Computed values

Within DFT-PBE, a two-dimensional structure of Hf4P2TeSe3Cl2 (remark: doubtful) is found to have an EA of 4.8 eV.
Within DFT-PBEsol, a sheet of ZrTiS6 (+4.5% biaxial strain in its plane) (remark: doubtful) is found to have an EA of 5.2 eV.
Within WC, a two-dimensional structure of W2Se3S (uniaxial ε = +1% along the shortest lattice translation) is found to have an EA of 3.8 eV.
Within HSE06@PBE, a two-dimensional structure of SnGeBi4Te8 (in-plane uniaxial ε = +3%, ⊥ shortest lattice translation) is found to have an EA of 4.4 eV.
Within DFT-PBE, a two-dimensional structure of SnGeSe4 (strained +2.4% along both in-plane axes) is found to have an EA of 5.7 eV.
A two-dimensional structure of Ge2MoCrTe6 (in-plane uniaxial ε = +1%, ⊥ shortest lattice translation) was studied in DFT-PBE, where its EA equals 4.8 eV.
A two-dimensional structure of WSSe (strained -1.6% along both in-plane axes) was studied in DFT-PBEsol (remark: doubtful), where its EA equals 4.0 eV.
A two-dimensional structure of W2MoS6 (strained -1% along both in-plane axes) was studied in DFT-PBE, where its EA equals 3.9 eV.
Within DFT-PBEsol, a sheet of HfZrN2Br2 (+6% uniaxial strain in its plane, at right angles to a shortest lattice vector, other dimensions held) is found to have an EA of 4.6 eV.
Within DFT-PBE, a sheet of InSbSTe2 (remark: doubtful) is found to have an EA of 4.8 eV.
A two-dimensional structure of MoSTe was studied in DFT-PBE (remark: doubtful), where its EA equals 3.4 eV.
A two-dimensional structure of SnPtS4 (strained +3.6% along both in-plane axes) was studied in DFT-PBE, where its EA equals 4.9 eV.
A sheet of ScGe2SbSe5 (+1.5% biaxial strain in its plane) was studied in DFT-HSE06 (remark: doubtful), where its EA equals 4.3 eV.
A two-dimensional structure of magnesium iodide was studied in DFT-r2SCAN, where its EA equals 2.5 eV.
Within DFT-HSE06, a two-dimensional structure of SnGeSe2 (strained +4.5% along both in-plane axes) is found to have an EA of 3.7 eV.
Within TPSS, a sheet of MoSSe (remark: doubtful) is found to have an EA of 3.7 eV.